LDA run on MnCuZn2 (P4/mmm), (110) surface, 3.8 Å film finished: net magnetic moment = 0.94 μB/atom
MACE-MPA-0 (machine-learned potential) run on Mg2CdZnO4 (P4/mmm, tetragonal), P-for-O substitution (PO) (next to 2 Cd and 4 Mg), sublattice concentration 1/16 finished: substitution energy = 6.16 eV
GGA-PBE run on zinc-blende SiGe (F-43m), (110) surface, 7.9 Å film, hydrogen-capped finished: theoretical smallest direct gap = 1.267 eV
GGA-PBE run on SnGe4Se2Te3 (Cm, monoclinic), (010) surface, film 8.2 angstroms in thickness (remark: doubtful) finished: theoretical smallest direct gap = 0.784 eV